Formula	Symmetry	System	Method	Remark	Result	measured
hcp iron	-	substitutional arsenic impurity (As<sub>Fe</sub>), 1/36 substitution	DFT-r2SCAN	doubtful: the cells may be in different spin or electronic states, so their differences needn't come from the stated change	substitution energy -17.66 eV	-
Ta1 Zn3	No. 123	-	BEEF-vdW	-	density of states within about 0.4 eV of the Fermi level 0.269 states/eV per atom	-
In2 Se6 Zn3	No. 146	selenium-site antimony (Sb<sub>Se</sub>) (site 1 of 4), 1/18 substitution	LAK	doubtful: it includes the strain energy of another functional's geometry	substitution energy 2.47 eV	-
Cu3 Ni1(001) surface	No. 59	12.9-Å-thick slab	HSE12s	-	work function 4.45 eV	-
Ag2 Al1(100) surface	No. 129	5.7-Å-thick slab	DFT-r2SCAN	-	work function 4.43 eV	-
TlCdSbBr6	P312	(11-20) surface, 10.7 Å film	DFT-PBEsol	-	electron affinity 4.00 eV	-
Ca5S4Se	C2/m	(100) surface, 11.6 Å film	MS1	-	computed band gap 1.30 eV	-
Hf1 Mn2 Ta1	No. 123	-	DFT (LDA)	doubtful: it includes the strain energy of another functional's geometry	formation energy -0.23 eV per atom	-
Al1 Ga1 In2 P4	No. 121	aluminum-site silicon (Si<sub>Al</sub>), 1/4 substitution	DFT-HSE06	-	computed widest gap near the Fermi level 1.767 eV; computed gap between filled and empty levels 0.000 eV	undoped Al0.25Ga0.25In0.5P (alloy, F-43m): band gap = 2.25 eV (disordered alloy, at direct-indirect crossover composition)
Ni5 Sc1	No. 191	-	optB88-vdW+SOC	-	density of states within about 0.4 eV of the Fermi level 1.151 states/eV per atom; largest spin moment on one atom 0.317 μB; largest orbital moment on one atom, in size 0.022 μB	-
Hf2Zr4AgAu	P4/mmm	-	SevenNet-l3i5 (machine-learned potential)	-	energy of mixing from HfZr2Ag and HfZr2Au in the P4/mmm structure 3.133 meV/atom	-
Cu3 Mg2 Pd3	No. 47	copper-site silver (Ag<sub>Cu</sub>) (next to 4 Cu, 4 Mg and 4 Pd), 1/12 substitution	DFT (LDA)	doubtful: it includes the strain energy of another functional's geometry	substitution energy -0.12 eV	-
Ni1 Pt2 Ti3	No. 11	-	DFT-PBEsol	-	mean distance from Ti to its 11 nearest neighbours 2.752 Å	-
CrGaSe3	Cmc21	-	r²SCAN+rVV10	-	lattice constant a 3.774 Å; lattice constant b 19.26 Å; lattice constant c 6.155 Å; density 5.324 g/cm³; mean distance to the nearest neighbour 2.418 Å; mean distance from Se to its 3 nearest neighbours 2.492 Å	-
Ge2 Pb3 Se8 Sr1	No. 5	-	DFT-r2SCAN	doubtful	hole mass (harmonic mean over directions) 1.350 m_e	-
Ca4 Sr3(101) surface	No. 139	9.0-Å-thick slab	SCAN+rVV10	-	computed band gap 0.00 eV	-
CsC2O2	C2/m	N substituting for C, 1 in 16	DFT-r2SCAN	-	net spin moment of the cell 1 μB; largest spin moment on one atom 0.202 μB	-
Ca1 Sn1 Zn1	-	thin (001)-oriented layer, around 8 Å in thickness, indices relative to the ordered structure's axes, outermost Ca exchanged for La	HISS+SOC	-	computed band gap 0.00 eV	-
GaAl3PAs3	P3m1	neutral Al vacancy (next to 4 As), 32-atom cell, from the pure elements	PBEsol+D3	doubtful: it includes the strain energy of another functional's geometry	formation energy 3.81 eV	-
WCo5PtAl	Amm2	-	DFT-r2SCAN	-	volume 12.2 Å³ per atom	-
Au1 Ga2 Mg2	No. 12	-	DFT-r2SCAN	-	density of states within about 0.4 eV of the Fermi level 0.285 states/eV per atom	-
V5Au	Cmmm	(100) surface, 8.7 Å film	DFT-r2SCAN	-	surface energy 2.53 J/m²	-
zinc (Zn)	No. 166	substitutional cadmium impurity (Cd<sub>Zn</sub>) (site 1 of 2), x_Cd = 8.33%	optB88-vdW	doubtful: the result may owe much to the strain of another method's geometry	density of states within about 0.4 eV of the Fermi level 0.200 states/eV per atom	-
F2 O6 P2 Zr1	No. 164	two-dimensional crystal, 1 ML	rVV10	-	formation energy -2.77 eV per atom	-
Al1 Co1 Si1	No. 11	cobalt-site palladium (Pd<sub>Co</sub>), 1/12 substitution	PET-OMat-S (machine-learned potential)	-	substitution energy 0.53 eV	-
In2Ge	Fm-3m	(110) surface, 7.2 Å film	DFT-PBEsol	doubtful	density of states within about 0.2 eV of the Fermi level 0.554 states/eV per atom	-
K2 Pd1 Te2	No. 71	-	PET-OMat-S (machine-learned potential)	-	volume 33.5 Å³ per atom	-
dimolybdenum carbide (Mo<sub>2</sub>C)	No. 58	neutral molybdenum vacancy (V<sub>Mo</sub>), 24 atoms per supercell	DFT-r2SCAN	doubtful: the average over energy may be far from the value at the Fermi level itself, and can even change the other way	density of states within about 0.4 eV of the Fermi level 0.549 states/eV per atom	-
scheelite strontium tungstate	-	-	DFT-HSE06	-	computed widest gap near the Fermi level 6.072 eV; computed gap between filled and empty levels 6.072 eV	-
Cr1 N6 Ta3 Ti4	No. 12	-	PET-OMat-S (machine-learned potential)	-	volume 11.0 Å³ per atom	-
Cd5 S4 Te2 Zn1	No. 156	tellurium-site bromine (Br<sub>Te</sub>) (site 2 of 2), 1/8 substitution	SevenNet-l3i5 (machine-learned potential)	-	substitution energy -0.89 eV	-
tantalum disilicide (TaSi<sub>2</sub>)	No. 151	-	r²SCAN+SOC	-	density of states within about 0.4 eV of the Fermi level 0.282 states/eV per atom	-